transition-state theory on r²SCAN+rVV10 gives the reaction RuO4 → RuO3* + O* at a full inhibitor layer of 1-octanethiol (bound by OctSH → C8H17S* + ½ H2; 5.7 per nm²) on clean Ru(0001) (1.57 nm² surface unit cell, gas-phase pressure of 10 Pa) (remark: not checked against measurements; from a constrained structure, not a true saddle; the inhibitors move aside, over an unknown barrier; the rate leaves out the wait in a deeper state, so may be far too fast; the top may be a constrained point on the way into the layer; with estimated vibrations) a lg of the reactive collision probability at the surface at 250 °C of -3.1.

transition-state theory on r²SCAN+rVV10 gives the reaction O-[C6H11]* + Hf(NMe2)4 → O-Hf(NMe2)3* + [C6H11]NMe2* (Hf(NMe2)4 = tetrakis(dimethylamido)hafnium) at a full inhibitor layer of 3-hexyne (bound by hexyne + H* → C6H11*; 2.8 per nm²), less one molecule per cell, on wurtzite-structure (B4) CoO(0001) with 5.7 bridging OH per nm², standing in for the native oxide of cobalt (1.40 nm² surface unit cell, gas-phase pressure of 10 Pa) (remark: not checked against measurements; an unconfirmed saddle; with estimated vibrations) a log10(A / s⁻¹) for the reaction from the adsorbed state at 250 °C of 7.0 and a log10 of the rate constant from the adsorbed state in s⁻¹ at 250 °C of -5.7.

transition-state theory on rev-vdW-DF2//r²SCAN+rVV10 gives the reaction [C6H6N]* + MoCl5 → Cl* + [C6H6N]MoCl4* at a full inhibitor layer of aniline (bound by aniline → C6H6N* + ½ H2; 3.9 per nm²) on clean Cu(100) (1.01 nm² surface unit cell, gas-phase pressure of 10 Pa) (remark: not checked against measurements; from a constrained structure, not a true saddle; the top may be a constrained point on the way into the layer; with estimated vibrations) a log10 of the back-reaction rate constant in s⁻¹ at 400 °C of -3.9 and a lg of the reactive collision probability at the surface at 400 °C of -11.5.

optB88-vdW//r²SCAN+rVV10 gives MoCl5 adsorbed on a full inhibitor layer of aniline (bound by aniline → C6H6N* + ½ H2; 2.7 per nm²), less one molecule per cell, on clean W(110) (1.48 nm² supercell) (remark: not checked against measurements) an energy change on adsorption of the intact molecule (negative if bound) of -4.56 eV.

optB88-vdW//r²SCAN+rVV10 predicts that the reaction RuO4 → RuO3* + O* on clean (100)-oriented TiC surface (1.21 nm² supercell) (remark: r2SCAN+rVV10 missed its lab check on barriers; a structure isn't fully relaxed; its electronic state is in doubt) has an energy barrier with respect to the adsorbed state of 1.09 eV and a TS energy relative to separated reactants of -3.04 eV.

r²SCAN+rVV10 predicts that the reaction MoO2Br* + H2 → MoHOBr(OH)* on disordered RuO2 layer on Ru(0001), with 3.8 OH per nm² (a model of ruthenium's native oxide), carrying the product of O-H* + MoO2Br2 → O-MoO2Br* + HBr (1.57 nm² supercell) (remark: one patch of a glass that a learned potential made) has a H–O separation at the saddle point for the bond that forms of 1.24 angstrom, a Mo–H separation at the saddle point for the bond that forms of 1.92 angstrom, an interatomic H–H distance at the TS for a bond that breaks of 1.04 angstrom and a lower limit of the transition-state imaginary frequency of 1469 1/cm.

transition-state theory on r²SCAN+rVV10 (no better than guessing on published processes) gives the initial uptake of dichlorobis(cyclopentadienyl)hafnium with no inhibitor on bare Co(0001) as against amorphous SiO<sub>2</sub> with 4.1 × 10¹⁴ OH/cm² (under 10 Pa of precursor) (remark: this method missed its lab check on sticking probabilities; first steps on ideal surfaces, not a film's selectivity; one patch of a glass that a learned potential made; the reference surface relaxed to a lower form; the slab has a lower form; this approach missed its lab check on selectivity; uptake on Co(0001) may be too high; uptake on SiO2 may be too low) a log10 uptake rate on Co(0001) minus log10 uptake rate on SiO<sub>2</sub> at 250 °C of 3.0 and a log10 uptake rate on Co(0001) minus log10 uptake rate on SiO<sub>2</sub> at 350 °C of 3.6.

HSE06-D3(BJ)//r²SCAN+rVV10 gives the reaction Ru(PhEt)(Et-chd·H)* + H2 → RuH(PhEt)(Et-chd·H)* + H* (with that H on an atom that held the fragment) on amorphous HfO<sub>2</sub> (6.7 OH/nm²) after the reaction O-H* + Ru(PhEt)(Et-chd) → O-Ru(PhEt)(Et-chd·H)* (1.19 nm² supercell) (remark: not checked against measurements; a lower path may exist; one patch of a glass that a learned potential made; the precursor's own reaction is doubtful) an energy barrier with respect to the adsorbed state of 1.15 eV and a TS energy relative to separated reactants of 0.97 eV.

transition-state theory on r²SCAN+rVV10 gives Mo(CO)6 adsorbed on a full inhibitor layer of diethyl sulfide (bound by Et2S → C2H5S* + C2H5*; 2.6 per nm²) on clean Mo(110) (1.54 nm² surface unit cell, gas-phase pressure of 10 Pa) (remark: not checked against measurements; with estimated vibrations) a lg θ<sub>eq</sub> for molecular adsorption at 250 °C, with no reactions considered of -7.4.

r²SCAN+rVV10 predicts that the reaction O-H* + MoO2Cl2 → O-MoOCl2(OH)* on hydroxylated rutile SnO<sub>2</sub>(110) surface, terminal OH density 4.7 nm⁻² and bridging OH density 4.7 nm⁻² (1.29 nm² supercell) (remark: not checked against measurements; other bonds change too; sensitive to the slab's thickness; the product is barely a minimum) has a reaction energy to the adsorbed products, relative to the separated reactants of -0.82 eV.

optB88-vdW//r²SCAN+rVV10 predicts that the reaction Mo(CO)6 → Mo(CO)5* + CO* at a full inhibitor layer of pyrrole (bound by pyrrole → C4H4N* + ½ H2; 3.9 per nm²) on clean (100)-oriented TiN surface (1.78 nm² supercell) (remark: not checked against measurements; the inhibitors move aside, over an unknown barrier) has a reaction energy to the adsorbed products, relative to the separated reactants of 0.22 eV.

optB88-vdW//r²SCAN+rVV10 predicts that tricarbonyl(trimethylenemethane)ruthenium adsorbed on a full inhibitor layer of butylphosphonic acid (bound by BuPO3H2 + OH* → PC4H10O3* + H2O; 3.4 per nm²), less one molecule per cell, on amorphous MoO<sub>3</sub> with an OH density of 4.1 nm⁻², as a model of native Mo oxide (1.46 nm² supercell) (remark: not checked against measurements; a structure isn't fully relaxed; one patch of a glass that a learned potential made; the reference layer relaxed to a lower form) has an energy change on adsorption of the intact molecule (negative if bound) of -0.88 eV.

rev-vdW-DF2//r²SCAN+rVV10 gives HfCl4 adsorbed on a full inhibitor layer of butanethiol (bound by BuSH → C4H9S* + ½ H2; 5.7 per nm²) on clean Ir(111) (1.59 nm² supercell) (remark: not checked against measurements) an energy change on adsorption of the intact molecule (negative if bound) of -0.23 eV.

optB88-vdW//r²SCAN+rVV10 predicts that the reaction Cl* + HfCp(NMe2)3 → NMe2* + Hf(C5H5)Cl(NMe2)2 (HfCp(NMe2)3 = (cyclopentadienyl)tris(dimethylamido)hafnium) on Cl-terminated α-cristobalite SiO<sub>2</sub>(101) (4.9 Cl/nm²) (1.63 nm² supercell) (remark: not checked against measurements) has a reaction energy to the adsorbed products, relative to the separated reactants of -1.68 eV, a reaction energy from the separated reactants to the separated products of -1.06 eV and a ΔE<sub>des</sub> (gaseous product) of 0.62 eV.

transition-state theory on r²SCAN+rVV10 (no better than guessing on published processes) gives the initial uptake of (1-ethyl-1,4-cyclohexadiene)(ethylbenzene)ruthenium with no inhibitor on TiN(111) having a complete layer of O at the next N positions with H on one O in three, as against amorphous SiO<sub>2</sub> with 4.1 OH/nm² (under 10 Pa of precursor) (remark: this method missed its lab check on sticking probabilities; first steps on ideal surfaces, not a film's selectivity; one patch of a glass that a learned potential made; the limits are for a further step that takes 1 s or no time; the reference surface relaxed to a lower form; the slab has a lower form; this approach missed its lab check on selectivity; uptake on SiO2 is rough; uptake on oxidised TiN is rough) a lower limit of log10 of the uptake rate on oxidised TiN over that on SiO<sub>2</sub> at 150 °C of -8.7, a lower limit of log10 of the uptake rate on oxidised TiN over that on SiO<sub>2</sub> at 350 °C of -7.6, an upper estimate of the log10 relative uptake rate, surface-oxidized TiN versus SiO<sub>2</sub>, at 150 °C of 4.4 and an upper estimate of the log10 relative uptake rate, surface-oxidized TiN versus SiO<sub>2</sub>, at 350 °C of 0.0.

transition-state theory on optB88-vdW//r²SCAN+rVV10 (no better than guessing on published processes) predicts that the initial uptake of (1-ethyl-1,4-cyclohexadiene)(ethylbenzene)ruthenium with no inhibitor on bare Ru(0001) versus α-cristobalite SiO2(101) with 4.9 single silanols per nm² (under 10 Pa of precursor) (remark: r2SCAN+rVV10 missed its lab check on sticking probabilities; first steps on ideal surfaces, not a film's selectivity; the limits are for a further step that takes 1 s or no time; this approach missed its lab check on selectivity; uptake on Ru(0001) may be too high; uptake on hydroxylated cristobalite is rough) has a lower limit of log10 of the uptake rate on Ru(0001) over that on hydroxylated cristobalite (150 °C) of 4.5, a lower limit of log10 of the uptake rate on Ru(0001) over that on hydroxylated cristobalite (250 °C) of 4.9, a lower limit of log10 of the uptake rate on Ru(0001) over that on hydroxylated cristobalite (350 °C) of 5.1, a upper limit of log10 of the uptake rate on Ru(0001) over that on hydroxylated cristobalite (150 °C) of 12.1, a upper limit of log10 of the uptake rate on Ru(0001) over that on hydroxylated cristobalite (250 °C) of 12.4 and a upper limit of log10 of the uptake rate on Ru(0001) over that on hydroxylated cristobalite (350 °C) of 11.4.

transition-state theory on r²SCAN+rVV10 gives the reaction MoO2Br* + H2 → MoHO2* + HBr on amorphous Al<sub>2</sub>O<sub>3</sub> surface of 7.2 OH/nm² carrying the O-MoO<sub>2</sub>Br* product of the MoO<sub>2</sub>Br<sub>2</sub> step O-H* + MoO<sub>2</sub>Br<sub>2</sub> → O-MoO<sub>2</sub>Br* + HBr (1.11 nm² surface unit cell, gas-phase pressure of 10 Pa) (remark: not checked against measurements; one patch of a glass that a learned potential made; the slab has a lower form) a log10 of the desorption rate constant of the gaseous product in s⁻¹ at 250 °C of 12.0 and a lg of the reactive collision probability at the surface at 250 °C of -17.7.

optB88-vdW//r²SCAN+rVV10 gives the reaction Ru(tmm)(CO)3 → Ru(tmm)(CO)2* + CO* (Ru(tmm)(CO)3 = tricarbonyl(trimethylenemethane)ruthenium) at a full inhibitor layer of (dimethylamino)trimethylsilane (bound by SiMe3(NMe2) → SiC5H14N* + H*; 2.7 per nm²) on bare CoSi2(111), ending in a Si-Co-Si trilayer (1.10 nm² cell) (remark: not checked against measurements; a higher saddle may lie on the way; a spectator ligand has slipped on or left its metal; from a constrained structure, not a true saddle; the top may be a constrained point on the way into the layer) a TS energy relative to separated reactants of 1.85 eV, an energy barrier with respect to the adsorbed state of 2.52 eV and a ΔE‡ shift of the TS level by the inhibitor (inhibited − uninhibited, best site on each) of 3.26 eV.

HSE06-D3(BJ)//r²SCAN+rVV10 predicts that H2 adsorbed on amorphous WO3 with 4.1 OH per nm² (a model of tungsten's native oxide), carrying the product of O-H* + Ru(C6H6)(chd) → O-Ru(C6H6)(chd·H)* (1.46 nm² cell) (remark: not checked against measurements; one patch of a glass that a learned potential made) has an energy change on adsorption of the intact molecule (negative if bound) of -0.11 eV.

transition-state theory on HSE06-D3(BJ)//r²SCAN+rVV10 gives H2 adsorbed on Si(100)-(2×1), with one H on each dimer atom, carrying the product of Si-H* + Ru(EtCp)(dmpd) → Si-Ru(EtCp)* + Hdmpd (1.18 nm² supercell) (remark: not checked against measurements; the reference surface relaxed to a lower form) an activation energy of non-dissociative desorption at 250 °C (Arrhenius) of 0.20 eV, a log10(k<sub>des</sub>/s⁻¹) for molecular desorption at 150 °C of 9.4, a log10(k<sub>des</sub>/s⁻¹) for molecular desorption at 250 °C of 9.9, a log10(k<sub>des</sub>/s⁻¹) for molecular desorption at 350 °C of 10.2 and a log10(k<sub>des</sub>/s⁻¹) for molecular desorption at 450 °C of 10.4.

r²SCAN+rVV10 predicts that (benzene)(1,3-cyclohexadiene)ruthenium adsorbed on bare TiSi<sub>2</sub> (C54) (001) (1.57 nm² supercell) (remark: not checked against measurements; the adsorbed molecule has a nearly broken bond; the slab has a lower form) has an energy change on adsorption of the intact molecule (negative if bound) of -3.19 eV.

optB88-vdW//r²SCAN+rVV10 gives the reaction Ru(C5H5)* + H2 → RuH(C5H5)* + H* (with that H on an atom that held the fragment) on amorphous TiO2 with 4.1 OH per nm², carrying the product of O-H* + RuCp2 → O-Ru(C5H5)* + CpH (1.46 nm² cell) (remark: not checked against measurements; one patch of a glass that a learned potential made; the path runs on past a lower product) a reaction energy to the adsorbed products, relative to the separated reactants of 0.27 eV.

optB88-vdW//r²SCAN+rVV10 gives the reaction [C5H4N]* + MoCl5 → Cl* + [C5H4N]MoCl4* at a full inhibitor layer of pyridine (bound by pyridine → C5H4N* + ½ H2; 5.2 per nm²) on bare cubic TaN(100), distorted (1.54 nm² supercell) (remark: not checked against measurements; a structure isn't fully relaxed; from a constrained structure, not a true saddle; the ideal slab's distortion is peculiar to this cell; the reference layer relaxed to a lower form) a TS energy relative to separated reactants of 2.83 eV.

optB88-vdW//r²SCAN+rVV10 gives the reaction Hf(NMe2)4 → C8H23HfN4* + H* (by C-H scission; Hf(NMe2)4 = tetrakis(dimethylamido)hafnium) at a full inhibitor layer of (dimethylamino)trimethylsilane (bound by SiMe3(NMe2) → SiC5H14N* + ½ H2; 2.0 per nm²) on bare Rh(111) (0.99 nm² cell) (remark: not checked against measurements; its electronic state is in doubt; r2SCAN+rVV10's magnetism here may be an artefact) a TS energy relative to separated reactants of -0.27 eV, an energy barrier with respect to the adsorbed state of 0.99 eV, a ΔE‡ shift of the TS level by the inhibitor (inhibited − uninhibited, best site on each) of 2.53 eV and a reaction energy to the adsorbed products, relative to the separated reactants of -0.72 eV.

transition-state theory on optB88-vdW//r²SCAN+rVV10 gives H2 adsorbed on a full inhibitor layer of ethanol (bound by EtOH + OH* → C2H5O* + H2O; 4.5 per nm²) on hydroxylated monoclinic ZrO2(-111), with 4.5 bridging OH per nm² (1.33 nm² cell, gas at 10 Pa) (remark: r2SCAN+rVV10 missed its lab check on layers' densities and losses) a lg θ<sub>eq</sub> for molecular adsorption at 250 °C, with no reactions considered of -7.9.

transition-state theory on r²SCAN+rVV10 predicts that the reaction C2H5O* → C2H5* + O* at a full inhibitor layer of ethanol (bound by EtOH → C2H5O* + ½ H2; 5.4 per nm²) on clean Co(0001) (1.47 nm² supercell) (remark: this method missed its lab check on layers' densities and losses; the loss may only thin the layer; the product can fall back, so it assumes a further step that takes 1 s; the products may lie far above their lowest places; with estimated vibrations) has a base-10 logarithm of the per-site net rate in s⁻¹ at 150 °C, assuming no competing reactions of -3.2, a base-10 logarithm of the per-site net rate in s⁻¹ at 250 °C, assuming no competing reactions of -2.0, a base-10 logarithm of the per-site net rate in s⁻¹ at 350 °C, assuming no competing reactions of -1.7 and a base-10 logarithm of the per-site net rate in s⁻¹ at 450 °C, assuming no competing reactions of -1.5.

transition-state theory on HSE06-D3(BJ)//r²SCAN+rVV10 gives the reaction Si(nPr)(OMe)3 → Si(nPr)(OMe)2* + OMe* (with one of the surface's OH pulled off it and onto the Si in the product's settled form, so that the unit has no bond to the surface; Si(nPr)(OMe)3 = trimethoxy(propyl)silane) on Cu2O(100) with 5.6 bridging OH per nm² (a model of copper's native oxide) (1.43 nm² cell, gas at 10 Pa) (remark: r2SCAN+rVV10 missed its lab check on sticking probabilities; a lower path may exist; a product has no bond to the surface, and might desorb; the product can fall back, so it assumes a further step that takes 1 s; with estimated vibrations) a base-10 logarithm of the per-site net rate in s⁻¹ at 150 °C, assuming no competing reactions of -6.6, a base-10 logarithm of the per-site net rate in s⁻¹ at 250 °C, assuming no competing reactions of -6.3, a base-10 logarithm of the per-site net rate in s⁻¹ at 350 °C, assuming no competing reactions of -7.4 and a base-10 logarithm of the per-site net rate in s⁻¹ at 450 °C, assuming no competing reactions of -8.8.

transition-state theory on r²SCAN+rVV10 predicts that tricarbonyl(2,3-dimethylbutadiene)ruthenium adsorbed on bare NiSi(010), in the setting Pnma, whose b is the shortest axis (1.13 nm² cell) (remark: not checked against measurements; a lower, reacted state exists; includes a rearrangement of the surface; the slab has a lower form) has an activation energy of non-dissociative desorption at 250 °C (Arrhenius) of 2.13 eV, a log10(A<sub>des</sub> / s⁻¹) for molecular desorption at 250 °C of 21.7, a log10(k<sub>des</sub>/s⁻¹) for molecular desorption at 150 °C of -3.7, a log10(k<sub>des</sub>/s⁻¹) for molecular desorption at 250 °C of 1.2, a log10(k<sub>des</sub>/s⁻¹) for molecular desorption at 350 °C of 4.5 and a log10(k<sub>des</sub>/s⁻¹) for molecular desorption at 450 °C of 6.8.